Formula & Symmetry & System & Theory & Remark & Result \\
\hline
intermetallic VAu$_3$ & #139 & Ag-on-Au substitution (site 1 of 2), sublattice concentration 1/24 & PBEsol & - & electronic DOS in a window of about ±0.4 eV centered on the Fermi energy 0.872 states/eV per atom; total spin moment per cell 0.020 Bohr magnetons; highest spin moment of any atom 2.221 Bohr magnetons \\
CuGaGe (copper gallium germanide) & #216 & (110) facet, thickness t = 10.2 Å & LDA & - & electronic DOS in a window of about ±0.2 eV centered on the Fermi energy 0.412 states/eV per atom \\
zinc-blende ZnS & - & Pb-on-Zn substitution, sublattice concentration 1/16 & r2SCAN & - & lattice parameter along the a axis 5.459 angstrom; mean distance between the dopant and its 4 nearest neighbours 2.756 angstrom; atomic volume change ΔΩ/Ω$_0$ 3.958 % \\
Sc2ZnAl3 & Pmm2 & - & SevenNet-0 (machine-learned potential) & - & G$_H$ 36.02 GPa; Hill-averaged Young's modulus 94.45 GPa; ν$_H$ 0.311 \\
Cu2SiSSe2 & Cmc21 & - & PBEsol & without LO-TO splitting & top zone-centre optical mode 438 cm-1 \\
Ba$_3$HfZrO$_7$ (barium hafnium zirconium oxide) & #63 & - & r2SCAN & - & Ba$_3$Hf$_2$O$_7$–Ba$_3$Zr$_2$O$_7$ mixing energy (I4/mmm endmembers as reference) -0.218 meV per atom \\
C1 Hf1 N1 Nb1 & #99 & - & r2SCAN & - & formation enthalpy -1.23 eV atom⁻¹ \\
Se1 Te1 Zn2 & #160 & neutral Te vacancy defect (site 1 of 4), 48-atom simulation cell, with respect to the elemental phases & r2SCAN+SOC & doubtful: it includes the strain energy of another functional's geometry & defect formation energy 3.38 eV \\